{"formula": "Ti4TaW13", "sg": "No. 8", "case": "far configuration", "xc": "DFT-PBEsol", "average DOS within approximately ±0.4 eV of the Fermi level [states/eV per atom]": 0.765}
{"formula": "Ca4La4Ag16Si15Ge", "sg": "No. 107", "xc": "DFT-PBEsol", "average DOS within approximately ±0.4 eV of the Fermi level [states/eV per atom]": 0.277}